Computed values

At the r²SCAN level, Ti incorporated on the Si sublattice at the CoSi2/3C-SiC coincidence interface (both crystals (111)-oriented and Si-terminated) (1 solute per 1.10 nm², 9:13 surface unit cell match, twist angle 13.9°, SiC strain 1.5% and 1.5%) (remark: not checked against measurements; an idealized interface, with no sites tried inside the SiC) shows a free-surface segregation energy from a substitutional site in bulk CoSi2 (negative if bound), solute on the CoSi2 fracture surface of -0.42 eV.